Computed values

We ran r2SCAN on Hf3 O8 Sn1 (No. 121) (+3.6% biaxial strain in the (001) plane) (remark: doubtful: the result may have an error that comes from the set-up or the analysis) and found that its longest distance from Hf to its first shell of neighbours is 2.261 Å.
We ran r2SCAN on Hf3 O8 Sr2 (No. 12) (at 1.5 GPa) and found that its longest distance from Hf to its first shell of neighbours is 2.208 Å and its change in volume is -1.253 %.
We ran r2SCAN on Co1 Ge4 Hf2 Ti1 V4 (No. 38) (at 10 GPa) and found that its longest distance from Hf to its first shell of neighbours is 2.609 Å and its change in volume is -5.773 %.